DFT (PBEsol) gives Al1 Ga2 P3 (Imm2) a volume of 20.2 Å³ per atom.
DFT (PBEsol) predicts that Si1 Ti1 (Fm3̄m) (under biaxial strain of -1% in the (001) plane) has a density of states at the Fermi level of 0.282 states/eV per atom, a mean Fermi velocity of 3.174 10⁵ m/s and a mean in-plane stress, positive in tension of -3.244 GPa.
DFT (PBEsol) predicts that La2 Mg1 O4 (I4/mmm) has a volume of 13.3 Å³ per atom.
DFT (PBEsol) gives C6 Pb1 Si5 (P3m1) a volume of 11.5 Å³ per atom.
MEAM (force field) predicts that Al1 Mg1 (R3̄m) (ε_[11̄00] = -2%, uniaxial) has a volume of 19.7 Å³ per atom.
r2SCAN meta-GGA gives zinc-blende MnSe (F-43m) (remark: not the ground state) a net magnetic moment of 2.50 μB per atom.
DFT (PBEsol) predicts that tetragonal Pt₂Si (+3.6% (110) biaxial strain, out-of-plane dimension fixed) (remark: without LO-TO splitting) has a highest zone-center phonon frequency of 286 cm⁻¹.
DFT-LDA gives Al2 Ga1 (P3̄m1) (under biaxial strain of -1.2% in the (0001) plane) a density of states within about 0.2 eV of the Fermi level of 0.388 states/eV per atom, a mean Fermi velocity of 13.43 10⁵ m/s and an energy relative to the unstrained cell of 2.264 meV/atom.